DFT results

| Compound | Symmetry | Case | Theory | Remark | Result |
|---|---|---|---|---|---|
| Ta2C | P-3m1 | Si on C's site | RPBE on r2SCAN geometries | not checked against measurements | solution energy of Si relative to bulk Si and diamond 3.97 eV |
| phosphosilicate glass (PSG) with P:Si = 1:8 (Si32P4O74 model) | - | one triplet O2 molecule, deepest energy well in a single cell, centered 3.27 Å from the closest atom of the undisturbed matrix, with a closest O–O contact of 3.20 Å | r2SCAN on r2SCAN+rVV10 geometries | not checked against measurements; the glass is a bond-switching model; the search can miss sites where the gas takes an electron or reacts | solution energy E_sol (gas-phase reference, negative = bound) -0.10 eV |
| Si22C22O33H66 model of organosilicate glass (SiCOH) with a methyl-to-silicon ratio of 1 | - | one HF molecule, site of lowest insertion energy in one supercell, nearest atom of the unperturbed glass 1.72 Å from its center, tightest contact H–O 1.62 Å | r2SCAN+rVV10 | not checked against measurements; the glass is a bond-switching model | solution energy E_sol (gas-phase reference, negative = bound) -0.53 eV; ZPE term in the dissolution energy 0.07 eV |
| an extra Al atom in amorphous SiO2 with one OH group to six Si | - | charge +3, Fermi level at mid-gap, mean over cells' lowest sites | HSE06 on r2SCAN geometries | not checked against measurements; the glass is a bond-switching model; the glass settled further in some cells | E_sol (ref. free Al atom) -1.02 eV |
| NbN (niobium nitride) | P-6m2 | point defect Cu_Nb | DFT (r2SCAN) | not checked against measurements | Cu impurity formation energy, referenced to bulk Cu and bulk Nb 4.15 eV |
| ZrN | Fm-3m | C trapped at a vacancy of Zr, C next to 1 N, host N displaced off the lattice sites, including the vacancy's formation, C taken from diamond, removed Zr referred to the pure element | r2SCAN+rVV10 on rescaled r2SCAN geometries | not checked against measurements | solution energy E_sol excluding zero-point energy 5.82 eV |
| sodium interstitial in amorphous Si4O5N2 | - | charge 0 e, most stable site in each amorphous cell, cell-averaged | PBEsol on r2SCAN geometries | not checked against measurements; a learned potential made the glass; charge or spin leaves the guest in some cells | E_sol (ref. bulk Na) -0.67 eV; E_sol (ref. free Na atom) -1.83 eV |
| HfN (hafnium nitride) | Fm-3m | point defect Zn_N | DFT (r2SCAN) | not checked against measurements | E_sol(Zn) vs. bulk Zn and N2 6.85 eV |
| TiAl3 (titanium trialuminide) | I4/mmm | Cl trapped at a vacancy of Ti, 3 Ti and 9 Al neighbouring Cl, after migration of one Al from its own sublattice to that of Ti, energy to create the vacancy included, Cl supplied by HCl liberating H2, Ti removed to a pure Ti reservoir | RPBE on rescaled r2SCAN geometries | not checked against measurements | solution energy E_sol excluding zero-point energy 4.03 eV; dissolution energy with r2SCAN zero-point correction 4.03 eV |
| antimony interstitial in amorphous SiO2 | - | charge 0 e, most stable site in each amorphous cell, cell-averaged | r2SCAN+rVV10 on r2SCAN geometries | not checked against measurements; a learned potential made the glass | E_sol (ref. bulk Sb) 2.44 eV; E_sol (ref. free Sb atom) -0.35 eV |
| fluorine-doped silicate glass (SiOF) with 7 at% F (Si36F8O68 supercell) | - | one NO molecule, site of lowest insertion energy in one supercell, nearest atom of the unperturbed glass 2.82 Å from its center, tightest contact O–F 2.89 Å | r2SCAN+rVV10 | not checked against measurements; the glass is a bond-switching model; the search can miss sites where the gas takes an electron or reacts | solution energy E_sol (gas-phase reference, negative = bound) -0.31 eV; ZPE term in the dissolution energy 0.02 eV |
| SiO2 with an amorphous structure | - | one Cl2 molecule, site of lowest insertion energy in one supercell, nearest atom of the unperturbed glass 3 Å from its center, tightest contact Cl–O 2.80 Å | r2SCAN+rVV10 | not checked against measurements; a learned potential made the glass | solution energy E_sol (gas-phase reference, negative = bound) -0.45 eV; ZPE term in the dissolution energy 0.03 eV |
| V2N (divanadium nitride) | P-31m | point defect Ru_N, most stable of the symmetry-inequivalent sites, chemical-potential limits from the pure elements or the onset of spontaneous vacancies, other compounds neglected | optB86b-vdW on r2SCAN geometries | not checked against measurements | Ru impurity formation energy in the V-rich limit, referenced to bulk Ru 3.42 eV; Ru impurity formation energy in the N-rich limit, referenced to bulk Ru 6.70 eV |
| HfO2 with an amorphous structure | - | one H2 molecule, site of lowest insertion energy in one supercell, nearest atom of the unperturbed glass 1.44 Å from its center, tightest contact H–O 1.88 Å | r2SCAN on r2SCAN+rVV10 geometries | not checked against measurements; a learned potential made the glass; bonds of the glass change; for the intact gas, which may also react with the glass | solution energy E_sol (gas-phase reference, negative = bound) 0.70 eV |
| a-SiC:H with 42 at.% H (modeled as Si40C44H60) | - | one HCl molecule, deepest energy well in a single cell, centered 2.44 Å from the closest atom of the undisturbed matrix, with a closest H–H contact of 1.39 Å | rev-vdW-DF2 on r2SCAN+rVV10 geometries | not checked against measurements; the glass is a bond-switching model; for the intact gas, which may also react with the glass | solution energy E_sol (gas-phase reference, negative = bound) -0.28 eV |
| Al1 Sc1 | Pm-3m | Cl trapped at a vacancy of Al, relative to the vacancy-free host, Cl adjacent to 1 Al and 4 Sc, HCl as Cl source and H2 as by-product, pure Al as reservoir for the removed Al | DFT (r2SCAN) | not checked against measurements | solution energy E_sol excluding zero-point energy 1.17 eV; ZPE-corrected solution energy 1.17 eV |